r2SCAN+rVV10 run on pristine (100) surface of TiN, Mo(CO)6 adsorbed on a full inhibitor layer of bis(dimethylamino)dimethylsilane (bound by SiMe2(NMe2)2 → SiC4H12N* + C2H6N*; 1.1 per nm²), less one molecule per cell,, 1.78 nm² cell (remark: not checked against measurements; its electronic state is in doubt) finished: adsorption energy for molecular (undissociated) adsorption, negative if favorable = -1.81 eV
ωB97M-V//r2SCAN+rVV10 run on amorphous Al2O3 surface with an OH density of 7.2 nm⁻², H2O adsorbed on a full inhibitor layer of butylphosphonic acid (bound by BuPO3H2 + OH* → PC4H10O3* + H2O; 5.4 per nm²), 1.11 nm² cell (remark: r2SCAN+rVV10 missed its lab check on layers' densities and losses; one patch of a glass that a learned potential made; the reference surface relaxed to a lower form; the slab has a lower form) finished: adsorption energy for molecular (undissociated) adsorption, negative if favorable = -0.43 eV
rev-vdW-DF2//r2SCAN+rVV10 run on (2×1)-O/W(110) with 1/2 ML of O at 3-fold sites, MoCl5 adsorbed, 1.13 nm² cell (remark: not checked against measurements) finished: adsorption energy for molecular (undissociated) adsorption, negative if favorable = -1.87 eV
optB88-vdW//r2SCAN+rVV10 run on Cu2O(100) with 5.6 bridging OH per nm² (a model of copper's native oxide), carrying the product of O-H* + CoCp2 → O-Co(C5H5)* + CpH, H2 adsorbed, 1.43 nm² cell (remark: not checked against measurements; a bond of the adsorbed molecule is much longer than in the gas; the precursor's own reaction is doubtful) finished: adsorption energy for molecular (undissociated) adsorption, negative if favorable = -0.25 eV
HSE06-D3(BJ)//r2SCAN+rVV10 run on hydroxyl-covered hexagonal La2O3(0001) (OH coverage 10.0 nm⁻²), MoO2Cl2 adsorbed on a full inhibitor layer of aniline (bound by aniline + OH* → C6H6N* + H2O; 3.3 per nm²), less one molecule per cell,, 1.20 nm² cell (remark: not checked against measurements; includes a rearrangement of the surface; the slab has a lower form; the surface has many forms, and lower ones may exist) finished: adsorption energy for molecular (undissociated) adsorption, negative if favorable = -1.72 eV
optB88-vdW//r2SCAN+rVV10 run on amorphous HfO2 with 6.7 OH per nm², (cyclopentadienyl)trimethoxohafnium adsorbed on a full inhibitor layer of butanethiol (bound by BuSH + OH* → C4H9S* + H2O; 3.3 per nm²), less one molecule per cell,, 1.19 nm² cell (remark: not checked against measurements; one patch of a glass that a learned potential made) finished: adsorption energy for molecular (undissociated) adsorption, negative if favorable = -1.63 eV
optB88-vdW//r2SCAN+rVV10 run on clean Co(0001) surface, tricarbonyl(1,3-cyclohexadiene)ruthenium adsorbed, 0.84 nm² cell (remark: not checked against measurements) finished: adsorption energy for molecular (undissociated) adsorption, negative if favorable = -2.42 eV
RPBE//r2SCAN+rVV10 run on bare TaN(100) (cubic, distorted), MoOF4 adsorbed, 1.54 nm² cell (remark: not checked against measurements; a structure isn't fully relaxed; its electronic state is in doubt; the ideal slab's distortion is peculiar to this cell) finished: adsorption energy for molecular (undissociated) adsorption, negative if favorable = -4.08 eV
r2SCAN+rVV10 run on β-Si3N4(0001) surface with 6.0 Cl atoms and 6.0 NH groups per nm², bis(cyclopentadienyl)ruthenium adsorbed, 1.50 nm² cell (remark: not checked against measurements) finished: adsorption energy for molecular (undissociated) adsorption, negative if favorable = -0.45 eV
ωB97M-V//r2SCAN+rVV10 run on amorphous SiO2 with 4.1 OH per nm², bis(ethylcyclopentadienyl)ruthenium adsorbed on a full inhibitor layer of benzoic acid (bound by PhCOOH + OH* → C7H5O2* + H2O; 3.4 per nm²), less one molecule per cell,, 1.45 nm² cell (remark: not checked against measurements; one patch of a glass that a learned potential made; the slab has a lower form) finished: adsorption energy for molecular (undissociated) adsorption, negative if favorable = -1.41 eV
optB88-vdW//r2SCAN+rVV10 run on bare Cu(100), MoCl5 adsorbed on a full inhibitor layer of butanethiol (bound by BuSH → C4H9S* + ½ H2; 5.9 per nm²), 1.01 nm² cell (remark: not checked against measurements; the adsorbed precursor is ionized, so this holds only at about one per cell) finished: adsorption energy for molecular (undissociated) adsorption, negative if favorable = -1.31 eV
r2SCAN+rVV10 run on disordered RuO2/Ru(0001) with 3.8 OH nm⁻², a stand-in for ruthenium's native oxide, tricarbonyl(trimethylenemethane)ruthenium adsorbed on a full inhibitor layer of butylphosphonic acid (bound by BuPO3H2 + OH* → PC4H10O3* + H2O; 3.8 per nm²), less one molecule per cell,, 1.57 nm² cell (remark: not checked against measurements; its electronic state is in doubt; one patch of a glass that a learned potential made; the reference layer relaxed to a lower form) finished: adsorption energy for molecular (undissociated) adsorption, negative if favorable = -0.59 eV
optB88-vdW//r2SCAN+rVV10 run on wurtzite CoO(0001) with 5.7 bridging OH per nm² (a model of cobalt's native oxide), MoO2Cl2 adsorbed on a full inhibitor layer of butylphosphonic acid (bound by BuPO3H2 → PC4H10O3* + H*; 2.8 per nm²), less one molecule per cell,, 1.40 nm² cell (remark: not checked against measurements; includes a rearrangement of the surface; this method nearly closes the oxide's gap) finished: adsorption energy for molecular (undissociated) adsorption, negative if favorable = -2.11 eV
optB88-vdW//r2SCAN+rVV10 run on bare Ru(10-10), MoOCl4 adsorbed, 0.92 nm² cell (remark: not checked against measurements; a bond of the adsorbed molecule is much longer than in the gas; its electronic state is in doubt; r2SCAN+rVV10's magnetism here may be an artefact) finished: adsorption energy for molecular (undissociated) adsorption, negative if favorable = -5.72 eV
optB88-vdW//r2SCAN+rVV10 run on clean Rh(111) surface, HfCl4 adsorbed on a full inhibitor layer of butanethiol (bound by BuSH → C4H9S* + ½ H2; 7.0 per nm²), less one molecule per cell,, 0.99 nm² cell (remark: not checked against measurements; its electronic state is in doubt; r2SCAN+rVV10's magnetism here may be an artefact; the reference layer relaxed to a lower form) finished: adsorption energy for molecular (undissociated) adsorption, negative if favorable = -0.52 eV
r2SCAN+rVV10 run on hydroxylated monoclinic ZrO2(-111), with 4.5 bridging OH per nm², carrying the product of O-H* + MoCp2H2 → O-MoH2(C5H5)* + CpH, H2 adsorbed, 1.33 nm² cell (remark: not checked against measurements) finished: adsorption energy for molecular (undissociated) adsorption, negative if favorable = -0.16 eV
r2SCAN+rVV10 run on 2×1 reconstruction of the Si0.5Ge0.5 (100) surface terminated with one hydrogen per dimerized atom, B2H6 adsorbed, 1.22 nm² cell (remark: not checked against measurements; one random arrangement of the alloy) finished: adsorption energy for molecular (undissociated) adsorption, negative if favorable = -0.20 eV
r2SCAN+rVV10 run on Si(110) surface with each topmost Si atom capped by one hydrogen atom, tricarbonyl(trimethylenemethane)ruthenium adsorbed, 1.25 nm² cell (remark: not checked against measurements) finished: adsorption energy for molecular (undissociated) adsorption, negative if favorable = -0.37 eV